MnNbO4 [Cmmm] | DFT-r2SCAN (remark: not the ground state) | largest spin moment on one atom: 3.681 μB
MoFeSr₃O₇ [I4mm] | DFT-r2SCAN | largest spin moment on one atom: 3.970 μB
TaVO₄ [Cmc2₁], under 5 GPa | DFT-PBEsol | largest spin moment on one atom: 1.814 μB
Co₂Rb₃CsO₄ [P1̄] | PBE+U | largest spin moment on one atom: 2.500 μB
filled skutterudite Os₄EuSb₁₂, +1% [111] uniaxial strain | DFT-PBE | largest spin moment on one atom: 6.806 μB | energy relative to the unstrained cell: 0.778 meV/atom | uniaxial stress, positive in tension: 1.016 GPa
TiCoAl2 [Fm-3m], at 4.5 GPa | DFT-PBE (remark: doubtful) | largest spin moment on one atom: 0.002 μB
VS2, sheet | DFT-HSE06 (remark: doubtful: the run may have ended in a false, metastable or unconverged electronic or spin state) | largest spin moment on one atom: 1.159 μB
Li2CoCr3O8 [P-1] | PBE+U | largest spin moment on one atom: 2.930 μB
EuGa4 [I4/mmm], +4.5% biaxial strain in the (001) plane | LAK | largest spin moment on one atom: 6.443 μB
Ti₂Cl₃I₃ [Amm2], -1% [100] uniaxial strain | optB88-vdW | largest spin moment on one atom: 0.001 μB
Al₂Ga₈Os₃Gd₂ [P4/mbm] | PBE+U | largest spin moment on one atom: 6.900 μB
ErLiSe₂ [R3̄m] | DFT-r2SCAN | largest spin moment on one atom: 2.959 μB